First-principles data

crystal	theory	remark	most favourable site energy, adatom on the perfect sheet taken as zero [eV]
one Re atom on a freestanding ML h-BN membrane with a tetra-vacancy (B site and its three nearest-neighbour sites empty)	RPBE on r2SCAN+rVV10 geometries	the same calculation in r2SCAN+rVV10 missed its lab check	-2.84